Simulation summary

Within r2SCAN, Zr incorporated on the Cu sublattice (ZrCu) in alpha-copper gallium oxide (x_Zr = 25%) is found to have a lattice parameter a of 2.963 Å, a lattice constant c of 18.00 Å, a mean dopant-site bond length (CN = 2) of 2.032 Å and a volume change per atom of 4.778 %.

triclinic Cs2Ti2Te3Se (P1, no. 1) was studied in r2SCAN, where its volume per atom equals 41.3 Å^3/atom.

Within SevenNet-0 (machine-learned potential), the trigonal PdCo2NiGe2 (11-20) surface (P3m1, no. 156) (film 8.0 angstroms in thickness) is found to have an E_surf of 1.13 J/m².

A sheet of ZrPt2S2Se4 (Cm) (2 layers) was studied in r2SCAN+rVV10 (remark: doubtful), where its ionization potential (IP) equals 5.90 eV.